Simulation summary

According to GGA-PBE, CoZnO2 (P3m1) (no spin) has a cell volume per atom of 11.4 Å3/atom.